Simulation summary

Mg,Ta-codoped polar orthorhombic ZrO2 (Pca2₁) with 3.12% Mg and 6.25% Ta on the cation sites, σ = 0, Zr29Ta2MgO64 SQS (one configuration), monodomain, direction 1 = longest axis, direction 3 = +P defined from the fluorite structure
functional: r²SCAN
remark: not checked against measurements
stiffness matrix element C11: 337 GPa
stiffness matrix element C22: 381 GPa
stiffness matrix element C33: 375 GPa
stiffness matrix element C23: 122 GPa
stiffness matrix element C13: 94 GPa
stiffness matrix element C12: 127 GPa

Be/Ti co-substituted wurtzite GaN with cation-site fractions of 8.33% Be and 8.33% Ti, zero external stress, random alloy modelled by one Ga40Be4Ti4N48 SQS, no domain walls
functional: LDA
remark: not checked against measurements
stiffness matrix element C11: 348 GPa
stiffness matrix element C12: 138 GPa
stiffness matrix element C13: 109 GPa
stiffness matrix element C33: 373 GPa
stiffness matrix element C44: 90 GPa